Task: estimate the r2SCAN result for NbWCN [P3m1, trigonal] (under biaxial strain of +2.25% in the (0001) plane, other dimensions fixed).
Answer: near-Fermi-level density of states (DOS, window half-width ≈ 0.2 eV) 0.123 states/eV per atom

Q: What does TPSS give for KLaSn2O6 [P4/mmm, tetragonal]?
A: The calculated electronic band gap is 1.33 eV.

Q: What does PET-OMat-S (machine-learned potential) give for BeGeP2 [I-42d] (+1.5% uniaxial strain along [001])?
A: The strain-induced change in total energy is 1.554 meV per atom and the uniaxial stress (tension positive) is 1.855 GPa.

Task: estimate the EAM (force field) result for CoAg2Al5 [P-3m1, trigonal] (uniaxial strain ε = +1.6% along [0001]) (remark: doubtful: it relaxed to a cell whose proportions differ from the given one's by over 8%).
Answer: strain-induced change in total energy 1.014 meV per atom and uniaxial stress (tension positive) 1.271 GPa